DFT results

Bi4 Fe1 Mn3 (space group P3̄m1); r2SCAN meta-GGA; formation energy 0.06 eV per atom
Ba1 Os2 Si2 (space group Fddd); r2SCAN meta-GGA; bulk modulus 131 GPa
HgIn2S3I2 (space group C2); r2SCAN+rVV10; magnetic moment 0.00 μB per atom
Ba1 O3 Ta1 (space group Pm3̄m); r2SCAN meta-GGA; shear modulus 100 GPa; Young's modulus 257 GPa
Gd2ZnSiO2 (space group R3m); a learned potential, on a structure that the potential relaxed and DFT didn't; volume by a learned potential, on a structure that it relaxed and DFT didn't 17.07 Å³ per atom; formation energy by a learned potential, on a structure that it relaxed and DFT didn't -2.195 eV per atom; energy above rivals by a learned potential, on a structure that it relaxed and DFT didn't 149 meV per atom
Ge1 O4 Ti1 (space group Pmn2₁); r2SCAN meta-GGA; electronic permittivity 5.38; lowest optical vibration at Γ 107 cm⁻¹; highest vibration at Γ, with the longitudinal shift 838 cm⁻¹; lowest polar vibration 108 cm⁻¹; static birefringence 5.07
Hf3 Os2 Ru1 (space group Cmcm); r2SCAN meta-GGA; density 16.03 g/cm³; energy above competing phases 459 meV/atom; cohesive energy 7.31 eV/atom; states at Fermi level 0.70 per eV per atom
Ba1 O3 (space group Aea2); r2SCAN, of the electrons alone, at long wavelengths; birefringence 0.094; refractive index 1.727
Cr2 Ni1 O6 Pt1 (space group R3), temperature: 300; r2SCAN+U (remark: without scattering by spins); lattice thermal conductivity in its best direction at 300 K by the Boltzmann equation in r2SCAN+U 28.92 W/(m K); mean lattice thermal conductivity with one isotope of each element at 300 K by the Boltzmann equation in r2SCAN+U 29.28 W/(m K); lattice thermal conductivity along a at 300 K by the Boltzmann equation in r2SCAN+U 28.92 W/(m K); lattice thermal conductivity along b at 300 K by the Boltzmann equation in r2SCAN+U 28.92 W/(m K); lattice thermal conductivity along c at 300 K by the Boltzmann equation in r2SCAN+U 28.91 W/(m K)
Mo1 N4 Sc2 (space group Fd3̄m); r2SCAN meta-GGA; magnetic moment 0.00 μB per atom
Ag2PdO3 (space group R32), temperature: 900, bands: hse06, carriers: electrons, doping: 19; AMSET without the carriers' screening of phonons (r2SCAN's bands fitted to HSE06's, with spin-orbit coupling); mobility of electrons at 900 K by AMSET 10 cm²/(V s); mobility of electrons at 900 K by AMSET along the second-best axis 13 cm²/(V s); share of polar phonons in the pure crystal's scattering of electrons at 900 K 72 %; rate at which polar phonons scatter electrons in the pure crystal at 900 K 95.3 per ps; mobility with 10¹⁹ electrons per cm³ at 900 K by AMSET 9 cm²/(V s); conductivity with 10¹⁹ electrons per cm³ at 900 K by AMSET 14 S/cm
SiO₂ (silica) (space group C2/c), temperature: 300; Boltzmann equation in PET-MAD, on a structure that the potential relaxed and DFT didn't; mean lattice thermal conductivity at 300 K by the Boltzmann equation in a learned potential 6.39 W/(m K); lattice thermal conductivity in its best direction at 300 K by the Boltzmann equation in a learned potential 7.71 W/(m K); lattice thermal conductivity in its worst direction at 300 K by the Boltzmann equation in a learned potential 5.14 W/(m K); ratio of the best direction's lattice thermal conductivity to the worst's at 300 K by the Boltzmann equation in a learned potential 1.50; mean lattice thermal conductivity with one isotope of each element at 300 K by the Boltzmann equation in a learned potential 6.41 W/(m K); mean width of the phonons, as a share of their frequency, at 300 K by the Boltzmann equation in a learned potential 1.50 %; vs observed: SiO2 (amorphous, vitreous silica): thermal conductivity 1.4 W/(m K) (298 K)
Mg13Se7S6 (space group R-3m); r2SCAN meta-GGA; volume 19.1 Å³ per atom
B4 Re1 Ru1 (space group P6̄m2); r2SCAN meta-GGA; spin polarisation of the current, negative for the minority spin 0.00 %; lowest plasma frequency of any direction 3.59 eV; highest plasma frequency of any direction 5.05 eV; resistivity times mean free path 16.9 10⁻¹⁶ Ω m²; resistivity times mean free path, along the best axis 13.5 10⁻¹⁶ Ω m²; resistivity times mean free path, along the worst axis 19.2 10⁻¹⁶ Ω m²
B15 H2 Nd2 Sr1 (space group P4/mmm); r2SCAN meta-GGA; bulk modulus 127 GPa
Ca1 Co2 Zn2 (space group I4/mmm); r2SCAN meta-GGA; largest atomic moment 1.60 μB; magnetisation 0.00 T; size of the spin polarisation at Fermi level 0.00 %; lead of parallel spins over the best other order -8 meV per magnetic atom
Bi3 Ca7 O2 (space group Cmmm); rev-vdW-DF2; formation energy -1.60 eV per atom
Pb₂O₃ (lead sesquioxide) (space group P2₁/c); HSE06 hybrid DFT; calculated band gap 2.07 eV
N6 Y1 Zr4 (space group Cmcm); r2SCAN meta-GGA; density 6.36 g/cm³; energy above competing phases -22 meV/atom; cohesive energy 6.97 eV/atom; states at Fermi level 0.11 per eV per atom
Cs4 Cu6 O5 (space group P6̄2c), temperature: 300; r2SCAN+U; lattice thermal conductivity along c at 300 K by the Boltzmann equation in r2SCAN+U 0.43 W/(m K)
Bi1 In1 Na1 Sb3 (space group Pnma), temperature: 600, bands: hse06, carriers: electrons, doping: 19; strained cells' stresses (r2SCAN); longitudinal modulus, as AMSET was given it 36 GPa
ZnGa2GeN4 (space group I-42m); r2SCAN meta-GGA; electronic permittivity by r2SCAN 5.59
Bi2 Tl1 (space group P6/mmm); r2SCAN+rVV10; formation energy 0.00 eV per atom
Be1 Hf1 Se2 (space group P6₃mc), temperature: 300, mass of: Be, mass: 29.0; Boltzmann equation in r2SCAN+rVV10, with Be's mass set to 29; share of the lattice thermal conductivity that is tunnelling between modes at 300 K by the Boltzmann equation in r2SCAN, with one element's mass changed 0.22 %; share of the heat-carrying phonons' scattering that is by four-phonon collisions at 300 K by the Boltzmann equation in r2SCAN, with one element's mass changed 3.6 %; free path beyond which half of the heat is carried at 300 K by the Boltzmann equation in r2SCAN, with one element's mass changed 111.2 nm; lattice thermal conductivity along a at 300 K by the Boltzmann equation in r2SCAN, with one element's mass changed 19.34 W/(m K); lattice thermal conductivity along b at 300 K by the Boltzmann equation in r2SCAN, with one element's mass changed 19.34 W/(m K); lattice thermal conductivity along c at 300 K by the Boltzmann equation in r2SCAN, with one element's mass changed 11.70 W/(m K)